DFT results

| Formula | Symmetry | Case | Method | Remark | Directionally averaged hole effective mass (harmonic mean) [m_e] |
|---|---|---|---|---|---|
| In5GaAlN7 | R3m | - | DFT (PBEsol) | - | 0.646 |
| SnCl2F | I4/mmm | at 2 GPa | HSE06 hybrid DFT | doubtful | 0.458 |